DFT results

rock-salt InN (Fm-3m) | LDA | elastic Debye temperature 507.2 K; vs observed: InN (P63mc): Debye temperature 660 K (298 K)
orthorhombic ZnGa4 (Ccce) | PET-OMat-S (machine-learned potential) | elastic Debye temperature 166.2 K